Simulation summary

When AuSnSb (P3m1) is calculated with DFT-r2SCAN, the minimum optical phonon frequency ω_min at the Γ point (imaginary modes negative) is 85.35 cm⁻¹.